Simulation summary

We ran DFT (r2SCAN) on wurtzite Al0.67Sc0.33N with Ti on 12.5% of the cation sites and compensating vacancies on 4.17% of the cation sites (stress-free, one quasi-random Al24Sc16Ti6N48 cell) (remark: the same calculation in r2SCAN+rVV10 missed its lab check) and found that its electromechanical coupling factor kt² is 30.3 %.
When gaseous PCl2(OEt)⁺ (doublet, cation of: dichloro(ethoxy)phosphine) is calculated with ωB97X-D3(BJ), the P partial atomic charge (Hirshfeld) is 0.51 e, the least positive Hirshfeld partial charge among the chlorine atoms is 0.14 e, the most positive chlorine Hirshfeld atomic charge is 0.16 e, the Hirshfeld fragment charge of the ethoxido ligand is 0.20 e, the P Hirshfeld spin population is 0.54 and the least positive Hirshfeld spin population of any chlorine atom is 0.15.